Computed values

amorphous SrTiO3, reaction Sr-O + H2O → Sr-OH + H-O of one molecule with one Sr-O bond, mean over 3 typical bonds; PBE0-D3(BJ) on r2SCAN+rVV10 geometries (remark: barely checked against measurements; a learned potential made the glass; probably about 0.2 eV too low, to judge by coupled cluster on molecules; the search is unsure in glasses with a metal; at some sites the attacked bond doesn't fully break; at some sites a higher saddle may lie on the way); transition-state energy (relative to the free gas and the empty glass) 0.15 eV